{"compound": "triclinic GaFeBi2O6", "space_group": "P1", "method": "r²SCAN+U", "largest atomic moment [μB]": 3.77, "magnetisation [T]": 0.00, "lead of parallel spins over the best other order [meV per magnetic atom]": -25}